Computed values

Q: What does SevenNet-l3i5 (machine-learned potential) give for MoAlN2 (space group #156)?
A: The formation energy per atom is -0.64 eV atom⁻¹.

Task: estimate the optB88-vdW result for Ba3SrBi2 (space group #71).
Answer: formation energy per atom -0.86 eV atom⁻¹

Q: What does LDA give for an ultrathin sheet of indium monotelluride (InTe)?
A: The formation energy per atom is -0.24 eV atom⁻¹.

Q: What does PBEsol give for silver gallium telluride (AgGaTe2) (space group #156)?
A: The formation energy per atom is -0.14 eV atom⁻¹.
Experimentally, AgGaTe2 (I-42d) has a formation enthalpy of -119.6 kJ/mol (298 K, EMF).